Computed values

amorphous Hf2Si2O5N2, reaction Hf-O + NH3 → Hf-NH2 + H-O of one molecule with one Hf-O bond, at one 2.33 Å bond picked as typical, with the attacked Hf bonded to 5 O and 2 N, and the leaving O to 1 Si and 2 Hf at angles of 87° and 108° to the bond, with the molecule beside it, before it reacts by r2SCAN+rVV10 (remark: a learned potential made the glass; other bonds change too) -> Bader charge on the attacked Hf atom 2.58 e, AIM charge on the departing oxygen atom -1.49 e, partial charge (Bader) on the molecule's N -1.26 e, net atomic charge of the transferred H from Bader analysis 0.47 e